First-principles data

We ran r²SCAN+rVV10 on rhombohedral SnAs<sub>3</sub>(20-25) (R-3m) and found that its work function Φ is 4.6 eV.
We ran r²SCAN+rVV10 on orthorhombic ordered Mg<sub>0.4</sub>Cd<sub>0.6</sub>Se (Cmc2<sub>1</sub>) and found that its formation energy is -1.0 eV per atom.
We ran G0W0 from r²SCAN (with r²SCAN's spin-orbit coupling added) on cubic ordered In<sub>0.25</sub>Al<sub>0.75</sub>Sb (P-43m) and found that its calculated smallest direct gap from G0W0 with spin-orbit coupling is 1.48 eV and its calculated difference between the direct and fundamental band gaps (G0W0+SOC) is 0.02 eV.
When the (001) surface of ScSbS3 (P21/m) is calculated with the study of adsorption in HSE06+D4 (starting from r²SCAN+rVV10's structures), the adsorption energy of oxygen from HSE06 with the D4 dispersion correction is 2.06 eV, the adsorption energy of sulfur from HSE06 with the D4 dispersion correction is 0.77 eV and the HSE06-D4 adsorption energy of O relative to that of S is 1.293 eV.
We ran DFT-r2SCAN on cubic Ni<sub>2</sub>TiSi(1 1 0) (Fm-3m) (spin-paired calculation) and found that its work function Φ is 4.2 eV.
When a neutral vacant oxygen site (Va<sub>O</sub>) in monoclinic CuGa(SO<sub>4</sub>)<sub>2</sub> (C2/m) is calculated with DFT-HSE06, the total magnetic moment change ΔM upon vacancy formation is 0.00 μ_B.
When tetragonal Zr<sub>5</sub>TaSi<sub>4</sub> (P4/m) is calculated with r²SCAN+rVV10, the K<sub>0</sub> is 152 GPa.
We ran DFT-r2SCAN on rhombohedral Sc<sub>2</sub>CO(10-14) (R-3m) and found that its surface energy σ is 1.3 J/m^2.
When orthorhombic Ta<sub>3</sub>AlC(0 1 1) (Cmcm) is calculated with DFT-r2SCAN, the surface energy σ is 2.8 J/m^2.
We ran DFT-r2SCAN on tetragonal TiPt<sub>8</sub> (I4/mmm) and found that its elongation of the equilibrium crystal habit is 1.11, its flatness of the equilibrium crystal shape is 1, its area fraction of the dominant facet family in the Wulff shape is 51 %, its surface energy weighted by Wulff facet area fractions is 1.94 J/m^2, its formation energy at a particle size of 5 nm is -0.253 eV per atom and its Wulff crystal sphericity is 0.94.
We ran DFT-r2SCAN on orthorhombic VWO<sub>4</sub> (Pbcn) and found that its mass per unit volume is 7.87 g/cm3, its energy relative to competing phases is 37 meV atom⁻¹, its cohesive energy E<sub>c</sub> is 6.41 eV per atom and its DOS at E<sub>F</sub> is 0.32 per eV per atom.
We ran r²SCAN with the RPA's correction on a neutral vacant nickel site (Va<sub>Ni</sub>) in η-TiNi<sub>3</sub> (P6<sub>3</sub>/mmc) and found that its formation energy of a neutral Ni vacancy including the random phase approximation correction is 1.94 eV.
When TbPd5Sb (P4/mmm, No. 123) is calculated with DFT-r2SCAN, the G is 47 GPa and the Young modulus is 126 GPa.
We ran r²SCAN+U on monoclinic NaAlW<sub>2</sub>O<sub>8</sub> (sodium aluminum tungstate) (C2/c) and found that its formation energy is -2.5 eV per atom.
We ran DFT-r2SCAN on rhombohedral Li<sub>6</sub>Si (R-3m) and found that its formation energy is -0.2 eV per atom.
When orthorhombic Cu<sub>9</sub>Ag(1 1 1) (Pmmm) is calculated with DFT-r2SCAN, the surface energy σ is 1.5 J/m^2.